First-principles data

* reaction RhO(cod)* → RhO* + cod* on Rh(211), cod: 1,5-cyclooctadiene: r²SCAN+rVV10//rev-vdW-DF2 (remark: the same calculation in rev-vdW-DF2 missed its lab check; the slab's lower magnetic state isn't used) activation barrier relative to the adsorbed reactant 0.62 eV
* CH₃CHI adsorbed on the Cu (111) facet: r²SCAN+rVV10//rev-vdW-DF2 (remark: the same calculation in rev-vdW-DF2 missed its lab check) E_f [CH₄(g)/HI(g)/H₂(g) reference] 1.35 eV
* H interstitial at Si₃N₄/polar Al₀.₂₅Ga₀.₇₅N interfaces, 1.2 Å into the Al0.25Ga0.75N from interface 1, the metal face, (0001), of Al0.25Ga0.75N against Si3N4, bonded to 1 N at charge +1, bonded to 2 Al + 1 Ga at charge -1: HISS (remark: one site in one model; shallow levels aren't counted; its depth differs with its charge) lowest-energy charge state with the Fermi level at the Al₀.₂₅Ga₀.₇₅N valence band edge 1 e, stable defect charge state at E_F = E_C of Al₀.₂₅Ga₀.₇₅N -1 e
* amorphous phase of In-Ga-Zn-O with 1:3:6 cation stoichiometry, O atom (bonded to 1 Ga and 2 Zn; 3.18 Å from the defect) at interstitial H (charge -1; as a hydroxyl; nearest metals Zn at 2.4 Å, Ga at 2.4 Å, Zn at 2.6 Å, Ga at 2.9 Å and Zn at 3.2 Å): LAK on r²SCAN geometries (remark: such values missed their lab check; a learned potential made the glass; it may ionize in a larger cell; metals trap two of the electrons, and in HSE06 such forms are almost never as stable as charge +1) ¹⁷O quadrupole coupling C_Q (eQV_zz/h) 4.83 MHz
* gaseous PtF4⁺, quartet, cation of: platinum tetrafluoride: ωB97X-D3(BJ) r(Pt-F) (center to ligand) 1.798 Å, smallest F–Pt–F bond angle 90 deg, maximum F-Pt-F angle 180 deg
* NH₂/NH-terminated β-Si₃N₄(10-10) (4.5 NH₂ nm⁻², 4.5 NH nm⁻²), reaction NH2* + H2S → SH* + NH3 (surface group's replacement), periodic surface cell, 1.32 nm²: transition-state theory on r²SCAN+rVV10 (remark: not checked against measurements) log k (base 10, s⁻¹) relative to an intermediate as the starting state, T = 300 °C 3.1, log k (base 10, s⁻¹) relative to an intermediate as the starting state, T = 400 °C 4.5
* the gas-phase dissociation TeI3⁺ → TeI2 + I⁺: ωB97M-V//ωB97X-D3(BJ) (remark: not checked against measurements) energy of dissociation at 0 K 3.47 eV
* anatase TiO₂, (N_O–Hᵢ) defect complex, q = 0, point group Cs: HSE06 at r²SCAN's lattice H...O separation between the hydrogen of the defect and the closest acceptor it points towards 2.184 Å, bond length r(N–H) in the defect centre 1.024 Å